DFT-r2SCAN run on trigonal Ca1 In1 Ir1 O6 in P-31c finished: electric field gradient V_zz at Ir = 11.0 ×10²¹ V/m², quadrupole asymmetry parameter for iridium = 0.00, Ir NQCC (absolute value) = 218 MHz, highest nuclear quadrupole resonance frequency of iridium = 109 MHz
DFT-r2SCAN run on CeIr2B2 in Fddd, 193Ir Mössbauer spectrum finished: nuclear quadrupole splitting of Ir = 3.51 mm/s, electric field gradient V_zz at Ir = 21.8 ×10²¹ V/m², quadrupole asymmetry parameter for iridium = 0.52
r²SCAN with HSE06 band edges run on BaZrN2 in P4/nmm, La on Ba's site, in the growth that favours it most (remark: further charges may be stable) finished: formation energy at the VBM for charge state 0 = 0.45 eV
DFT-r2SCAN run on cubic Au4 Ca1 Sr3 in Im-3m, 197Au Mössbauer spectrum finished: nuclear quadrupole splitting of Au = -0.73 mm/s, electric field gradient V_zz at Au = -6.86 ×10²¹ V/m², quadrupole asymmetry parameter for gold = 0.00